Computed values

## chalcopyrite cadmium silicon phosphide, Sb incorporated on the Si sublattice, 1 in every 8 substituted
vdW-DF3-opt2 results
remark: doubtful: it includes the strain energy of another functional's geometry
ΔE_sub: 2.11 eV